DFT results

We ran r2SCAN+U+rVV10 on Bi2Co2O5 in Pnc2, #30 and found that its E_form is -1.21 eV/atom.
When Al4SiC2 in P21/m, #11 (NM calculation) is calculated with DFT (r2SCAN), the E_form is -0.09 eV/atom.
We ran DFT (r2SCAN) on MnB4 in Pnnm, #58 and found that its E_form is -0.23 eV/atom.
We ran r2SCAN+rVV10 on MgCr2ZrTe5 in P-6m2, #187 and found that its E_form is -0.49 eV/atom.
We ran r2SCAN+U on YNiNbO5 in P-1, #2 and found that its E_form is -2.91 eV/atom.
When SrScRhS4 in P21/m is calculated with DFT (r2SCAN), the E_form is -1.69 eV/atom.
We ran DFT (r2SCAN) on CrNiSi2 in C2/m, #12 and found that its E_form is -0.28 eV/atom.
When Sr2TiSiO6 in P-1 is calculated with DFT (r2SCAN), the E_form is -3.28 eV/atom.
When Co3Ni3Cu in P2/m is calculated with DFT (r2SCAN), the E_form is -0.01 eV/atom.
When Ca3TiOS4 in C2/m, #12 is calculated with DFT (r2SCAN), the E_form is -2.37 eV/atom.
We ran r2SCAN+rVV10 on ScZr2NbFe8 in P3m1, #156 and found that its E_form is -0.15 eV/atom.
When Na3LuBr6 in C2/m, #12 (NM calculation) is calculated with r2SCAN+rVV10, the E_form is -1.88 eV/atom.
When Sn3N2 in P-3m1, #164 (NM calculation) is calculated with r2SCAN+rVV10, the E_form is 0.07 eV/atom.
We ran DFT (r2SCAN) on Mo3B in P42/n, #86 and found that its E_form is -0.17 eV/atom.
When Sn2IrO6 in Pnnm, #58 is calculated with r2SCAN+rVV10, the E_form is -1.57 eV/atom.
We ran r2SCAN+U+rVV10 on YBiCoO6 in P-1, #2 and found that its E_form is -1.80 eV/atom.
When Zn3ZrS5 in Pmn21, #31 is calculated with r2SCAN+rVV10, the E_form is -1.23 eV/atom.
We ran DFT (r2SCAN) on MnCo2Al3 in P-3m1, #164 and found that its E_form is -0.40 eV/atom.
When VB2O4 in P21/c, #14 is calculated with r2SCAN+U, the E_form is -2.49 eV/atom.
We ran r2SCAN+rVV10 on Ga2SiTe5 in Cmc21, #36 and found that its E_form is -0.25 eV/atom.
When Tl2CaO2 in P-3m1 (no spin) is calculated with DFT (r2SCAN), the E_form is -1.71 eV/atom.
When Sc3Se5 in C2/m, #12 is calculated with r2SCAN+rVV10, the E_form is -1.81 eV/atom.
We ran r2SCAN+U+rVV10 on CrRuSbO7 in Cmcm, #63 and found that its E_form is -1.39 eV/atom.
When BiMoO4 in Pnna is calculated with r2SCAN+rVV10, the E_form is -1.83 eV/atom.
We ran DFT (r2SCAN) on Ti2RuO6 in Pbcn, #60 and found that its E_form is -2.55 eV/atom.
We ran r2SCAN+U+rVV10 on AgMnSbO4F2 in Immm and found that its E_form is -1.50 eV/atom.
When Lu3Co2Si3 in Cmcm, #63 is calculated with DFT (r2SCAN), the E_form is -0.76 eV/atom.
When MnCu2 in P-3m1, #164 is calculated with DFT (r2SCAN), the E_form is 0.04 eV/atom.
When Cr5C3 in R-3m, #166 is calculated with DFT (r2SCAN), the E_form is 0.07 eV/atom.
We ran r2SCAN+rVV10 on HfTiSbSe6 in C2/m and found that its E_form is -0.98 eV/atom.
When YPaO4 in P4/mmm, #123 is calculated with DFT (r2SCAN), the E_form is -4.02 eV/atom.
When CoWO3(SeO4) in Pbcm, #57 is calculated with r2SCAN+U+rVV10, the E_form is -1.41 eV/atom.